Simulation summary

a-InGaZnO4 at a low density of 5.24 g/cm³, In atom (with a share of the trapped electrons; neighbours O at 2.15, 2.29, 2.31 and 2.54 Å; nearest metal In at 2.86 Å; 3.44 Å from the defect) at interstitial H (charge -1; as a hydroxyl; nearest metals In at 2.6 Å, Zn at 2.6 Å, Ga at 3.0 Å, Ga at 3.0 Å and Ga at 3.1 Å) | HSE06 ΔSCF on r2SCAN geometries (remark: not checked against measurements; a learned potential made the glass; metals trap two of the electrons, and in HSE06 such forms are almost never as stable as charge +1; without the cell's charged background, about 0.2 eV higher per unit of positive charge) | core-electron binding energy shift ΔCEBE of In 3d from the In mean in the defect-free film: -0.29 eV